α-FeP4 (P21/c), on the r2SCAN structure by PBE0 => theoretical smallest direct gap 2.81 eV [measured: band gap 0.32 eV (monoclinic, 300 K, thermal gap, twice the resistivity activation energy, resistivity vs temperature)]